Simulation summary

MnIn$_2$TiO$_6$ (P$\bar{6}$m2), -3% uniaxial strain along [11-20]
functional: revPBE
remark: doubtful: the average over energy may be far from the value at the Fermi level itself, and can even change the other way
DOS within ~0.2 eV of E$_F$: 0.318 states/eV per atom
spin polarisation in the vicinity of the Fermi level: 18.97 %

TaVS$_5$ (I4mm)
functional: DFT (PBEsol)
remark: doubtful: it includes the strain energy of another functional's geometry
enthalpy of formation: -0.5 eV/atom

SbVAs2Br2 (P-6m2, No. 187)
functional: PBE+D3(BJ)
magnetization M: 0.1 μB per atom

Y2ScInN4 (P2/m)
functional: GW (G0W0 from PBE)
theoretical band gap: 1.5 eV

In$_4$GaAl$_2$P$_7$ (R3m), -2% uniaxial strain along [0001]
functional: DFT (PBEsol)
cell volume per atom: 23 Å^3/atom

Li$_4$AgCl$_5$ (R$\bar{3}$m), +1% uniaxial strain along [11-20]
functional: DFT (PBE)
unit-cell edge length c: 45.96 angstrom
D$_{calc}$: 2.855 g/cc
average nearest-neighbour interatomic distance: 2.596 angstrom
smallest first-neighbour distance of lithium: 2.571 angstrom
longest Li bond length in the first coordination shell: 2.607 angstrom
average transverse strain: -0.268 %

ordered InP$_{0.4}$As$_{0.6}$ (R3m), +1.5% biaxial strain in the (11-20) plane
functional: GFN1-xTB (tight binding)
strain energy per atom: 3.274 meV per atom
average in-plane stress (tensile positive): 1.296 GPa

Zn$_3$As$_2$ (trizinc diarsenide) (Pn$\bar{3}$m), on the lattice of Zn3P2
functional: PW91
remark: doubtful
DOS within ~0.2 eV of E$_F$: 0.131 states/eV per atom